{"compound": "ZrTi2Ni2Pd2As4", "space_group": "Pm", "method": "r2SCAN + spin-orbit coupling", "remark": "The undoped crystal's own electrons and holes change the coefficient by 10 μV/K or more up to 10²⁰ per cm³ at 300 K, up to 10²¹ at 600 K and up to 10²¹ at 900 K, and the second set's often at heavier doping and lower temperature too. Those values, of which some even have their sign reversed, hang on the overlap, and on giving electrons and holes the same relaxation time. r2SCAN can close a real gap. HSE06 gives these bands no gap", "undoped conductivity-to-relaxation-time ratio in the third most conductive principal direction at 300 K [×10¹⁸ per Ω m s]": 6.7, "undoped conductivity-to-relaxation-time ratio in the third most conductive principal direction at 600 K [×10¹⁸ per Ω m s]": 9.7, "undoped conductivity-to-relaxation-time ratio in the third most conductive principal direction at 900 K [×10¹⁸ per Ω m s]": 12}
{"compound": "tetragonal ordered HgTe₀.₇₅S₀.₂₅", "space_group": "P4̄m2", "system": "free carriers (electrons)", "method": "HSE06 + spin-orbit coupling", "maximum PF/τ at 300 K [×10¹⁰ W/(m K² s)]": 1.0, "maximum PF/τ at 600 K [×10¹⁰ W/(m K² s)]": 2.4, "maximum PF/τ at 900 K [×10¹⁰ W/(m K² s)]": 4.3}
{"compound": "orthorhombic K₂Pd₃S₄", "space_group": "Fddd", "method": "r²SCAN", "highest polar LO phonon frequency [cm-1]": 315}
{"compound": "orthorhombic SiO₂", "space_group": "Ibam", "method": "r²SCAN", "remark": "has imaginary modes", "most negative vibrational frequency of the lattice [cm-1]": -45, "highest lattice vibrational frequency [cm-1]": 1274, "frequency of the highest longitudinal optical (LO) mode at the Γ point [cm-1]": 1274}
{"compound": "monoclinic GeSi₂S₆", "space_group": "C2/c", "system": "holes", "method": "r2SCAN + spin-orbit coupling", "thermoelectric power at 900 K and a carrier density of 1e+18 cm⁻³ [uV/K]": 696, "thermoelectric power at 900 K and a carrier density of 1e+19 cm⁻³ [uV/K]": 498, "thermoelectric power at 900 K and a carrier density of 1e+20 cm⁻³ [uV/K]": 303, "thermoelectric power at 900 K and a carrier density of 1e+21 cm⁻³ [uV/K]": 122}
{"compound": "monoclinic Sr₂CaIrO₆", "space_group": "P2₁/c", "method": "r²SCAN", "highest lattice vibrational frequency [cm-1]": 751, "average phonon wavenumber [cm-1]": 313, "Debye characteristic temperature from the first moment of the phonon spectrum [K]": 601, "widest phononic band gap [cm-1]": 130, "ZPVE [meV/atom]": 58.2, "constant-volume specific heat capacity at 298 K [J g⁻¹ K⁻¹]": 0.399}
{"compound": "AlMoO(PO4)2", "space_group": "P4/ncc", "method": "r2SCAN+U", "minimum P–O interatomic distance [Å]": 1.52, "minimum Mo–O interatomic distance [Å]": 1.67, "minimum Al–O interatomic distance [Å]": 1.73}
{"compound": "orthorhombic Al₃Te₃I", "space_group": "Pnma", "method": "HSE", "electronic dielectric constant": 5.96, "refractive index n": 2.44, "birefringence Δn": 0.246, "sub-bandgap reflectance": 0.175, "electronic polarisability [Å³ per formula unit]": 34.3}
{"compound": "monoclinic Ti₃GeO₇", "space_group": "P2₁/m", "method": "r2SCAN+U", "E_above_hull [meV/atom]": 83, "D_calc [g/cc]": 4.19}
{"compound": "tetragonal FeSb₂O₆", "space_group": "P4₂/mnm", "method": "r2SCAN+U", "cell volume per atom [Å³ per atom]": 11.5}
{"compound": "hexagonal MnCu₄In", "space_group": "P6₃mc", "method": "GGA-PBEsol", "electron-phonon resistivity at 300 K [μΩ·cm]": 18.0}
{"compound": "Ta3AlC2", "space_group": "P63/mmc", "system": "holes", "method": "HSE06 + spin-orbit coupling", "thermoelectric power at 600 K and a carrier density of 1e+18 cm⁻³ [uV/K]": -17, "thermoelectric power at 600 K and a carrier density of 1e+19 cm⁻³ [uV/K]": -14, "thermoelectric power at 600 K and a carrier density of 1e+20 cm⁻³ [uV/K]": 16, "thermoelectric power at 600 K and a carrier density of 1e+21 cm⁻³ [uV/K]": 66}